{"formula": "Hf₃VTe₈", "sg": "#166", "case": "sheet, thickness 1 layer", "xc": "rev-vdW-DF2", "remark": "doubtful", "magnetic moment [μB per atom]": 0.00}
{"formula": "NaLi2CrO4", "sg": "I-42m", "case": "(100) surface, 7.5 Å film", "xc": "WC", "magnetic moment [μB per atom]": 0.12}
{"formula": "(100)-oriented PtNi₂Cu₅ surface", "sg": "#139", "case": "5.4 Å thin film", "xc": "LDA", "magnetic moment [μB per atom]": 0.11}
{"formula": "PdFeOTe", "sg": "#129", "xc": "PBEsol", "magnetic moment [μB per atom]": 0.78}
{"formula": "Ag2CrBr6", "sg": "R-3", "case": "sheet, 2 layers", "xc": "r²SCAN", "remark": "doubtful: the smearing may have much effect on the result", "magnetic moment [μB per atom]": 0.21}
{"formula": "(110)-oriented Cu₂Ge₃O₈ surface", "sg": "#12", "case": "9.7 Å thin film", "xc": "r²SCAN+D3(BJ)-ATM", "remark": "not the ground state", "magnetic moment [μB per atom]": 0.15}
{"formula": "Fe₂PdNi₆", "case": "(001) film, film thickness ~7 Å, plane indexed on the ordered lattice, Co replacing the outermost Ni atoms", "xc": "HSE06", "remark": "doubtful: the cells may be in different spin or electronic states, so their differences needn't come from the stated change", "magnetic moment [μB per atom]": 1.59}
{"formula": "TiAlIr₂Co₈", "sg": "#115", "xc": "WC", "magnetic moment [μB per atom]": 1.06}